First-principles data

BaClBr (R-3m); HSE06 hybrid DFT; volume 36 Å³/atom
K₂SnH₆ (potassium tin hydride) (#164); r2SCAN+D3(BJ); volume 14 Å³/atom
BaZn2AlGe (Imm2); mBEEF; volume 22 Å³/atom
AuBiOTe (#129); r2SCAN meta-GGA; volume 21 Å³/atom